Calculated properties

- Cs2HBr (R-3m): derived from G0W0 with the Bethe-Salpeter equation (from r2SCAN) calculated distance of the optical gap E_opt from 4.4 eV 0.16 eV